Computed values

crystal & system & experimental value & theory & IP [eV] \\
\hline
romarchite (SnO) & ultrathin sheet, 1 layer & SnO (P4/nmm): ionisation energy = 4.65 eV (film, p-type, measured in air, photoelectron spectroscopy in air) & PBE+D3(BJ) & 5.4 \\